Calculated properties

compound  space group  system  functional  remark  result
BiIn2Sb3Te9  Cm  sheet, 1 layer  r2SCAN+D3(BJ)  -  ionization potential (IP) 5.14 eV
Ni3O4  Cmmm  neutral oxygen vacancy (4-fold site), 28-atom cell  HSE  -  total magnetic moment per cell 17.99 Bohr magnetons; largest local magnetic moment (spin contribution) 1.762 Bohr magnetons
Sc3Sn  Pm-3m  -  GGA-PBEsol  -  computed bandgap 0.00 eV
Ca6RuO8  I4/mmm  -  HSE  -  largest local magnetic moment (spin contribution) 1.610 Bohr magnetons
CuSbTe  Pnma  Fe substituting for Cu, 1 in 8  rVV10+U  doubtful: the moment doesn't fit the electron count, so bands are partly filled on this k-mesh  total magnetic moment per cell 2.896 Bohr magnetons; largest local magnetic moment (spin contribution) 2.847 Bohr magnetons
Mg2C3  Pnnm  (001) surface, 3.7 Å film  HSE  -  specific surface energy 0.98 J/m²
YAg5  F-43m  zinc substituting for silver (6-fold site), 1 in 20  HSE  -  substitution energy -0.43 eV
Ti4NbAl5  Cm  Pb substituting for Al (next to 6 Al, 2 Nb and 4 Ti), 1 in 15  HSE  -  substitution energy 1.36 eV
Sc3AsTe3  P21/m  -  GGA-PBEsol  -  bulk modulus B0 50 GPa
In3Al5PAs7  Cm  Si substituting for Al (site 2 of 5), 1 in 15  BLYP+D3  doubtful  computed largest gap near EF 0.388 eV
Sr3AlO4F  I4/mcm  potassium substituting for strontium (10-fold site), 1 in 12  r²SCAN  -  substitution energy 4.11 eV
RbMgAs  P4/nmm  -  r²SCAN  -  mh* (harmonic average over directions) 0.656 m_0
K2CdP2O7  C2/c  -  HSE  -  computed largest gap near EF 5.924 eV; computed ε(lowest unoccupied) − ε(highest occupied) 5.924 eV
NaHgPS4(100) surface  I-4  12.7 Å film  r²SCAN  doubtful: the cells may differ in a second way, such as a distortion that only some of them made, so their differences needn't come from the stated change  specific surface energy 0.08 J/m²
Mg5Al9  R-3m  neutral Al-on-Mg antisite (16-fold site), 56-atom cell, Mg-rich  BLYP  doubtful: it includes the strain energy of another functional's geometry  defect formation enthalpy ΔHf 0.42 eV
Fe2CoPt3  -  (010) film, about 11 Å thick ({110} on the underlying tetragonal axes), with Ru for the outermost Fe  GGA-PBEsol  -  electronic density of states near the Fermi level (within about 0.2 eV) 1.241 states/eV per atom; spin polarisation of the electronic states near the Fermi level -29.84 %; largest local magnetic moment (spin contribution) 2.954 Bohr magnetons
MgCu2P2O8  C2  -  r2SCAN+D3(BJ)  -  computed largest gap near EF 2.537 eV; computed ε(lowest unoccupied) − ε(highest occupied) 1.191 eV
SrMg2Zn2In2  R-3m  -  HSE  doubtful: it includes the strain energy of another functional's geometry  E_form -0.24 eV per atom
CdZnPb2As4  I-4  -  PBEsol+D3(BJ)  -  electronic density of states near the Fermi level (within about 0.4 eV) 0.132 states/eV per atom
Ti2AgAl3  P3m1  (11-20) surface, 4.4 Å film  HSE  -  work function Φ 3.94 eV
Mo3Al2C  P4132  niobium substituting for molybdenum, 1 in 12  r²SCAN  -  substitution energy -0.81 eV
In8SeS7  Pm  arsenic substituting for sulfur (site 4 of 7), 1 in 14  HSE  doubtful: it includes the strain energy of another functional's geometry  substitution energy 2.09 eV
CaNi2Ga2(100) surface  P4/nmm  6.2 Å film  mBEEF  doubtful: it includes the strain energy of another functional's geometry  specific surface energy 1.19 J/m²
ZrI3  P-31m  neutral Zr vacancy, 24-atom cell  TASK  -  computed largest gap near EF 1.217 eV; computed ε(lowest unoccupied) − ε(highest occupied) 1.217 eV